Simulation summary

[r2SCAN meta-GGA] W (Im-3m), ordered alloy with Zn on 1 of 16 W sites, neutral W15Zn cell of symmetry Pm-3m, in tension along [100], other stresses relaxed: true stress in tension at 1% strain = 3.76 GPa, true stress in tension at 2.5% strain = 8.88 GPa, true stress in tension at 5% strain = 16.2 GPa, true stress in tension at 7.5% strain = 21.4 GPa, true stress in tension at 10% strain = 24.2 GPa, true stress in tension at 12.5% strain = 25.5 GPa
[RPBE] BAs (F-43m), in tension along [211], other stresses relaxed: true stress in tension at 15% strain = 26.1 GPa, true stress in tension at 17.5% strain = 25.5 GPa
[RPBE] InP (F-43m), ordered substitutional alloy with Te occupying 1/8 of the P sites, charge-neutral In8P7Te cell with F-43m symmetry, under [111] uniaxial tensile stress, remaining stresses zero: true stress in tension at 1% strain = 0.53 GPa, true stress in tension at 2.5% strain = 1.48 GPa, true stress in tension at 5% strain = 3.06 GPa, true stress in tension at 7.5% strain = 4.61 GPa, true stress in tension at 10% strain = 5.92 GPa, true stress in tension at 12.5% strain = 6.89 GPa
[r2SCAN meta-GGA] Al3Sc (Pm-3m), L12 structure, in uniaxial strain normal to (100), lateral lattice held (remark: past the first instability in r2SCAN): true stress in tension at 33% strain = 19.0 GPa, true stress in tension at 36% strain = 18.6 GPa